A neutral P_Al center (site 3 of 3) in Ga5Al3P2As6 (space group #6) (32-atom supercell, referenced to the pure elements) was studied in optPBE-vdW (remark: doubtful: it includes the strain energy of another functional's geometry), where its E_form equals 2.82 eV. Within DFT (PBEsol), a neutral V_Rh center in YRhGa (space group #62) (24-atom supercell, referenced to the pure elements) is found to have an E_form of 1.94 eV.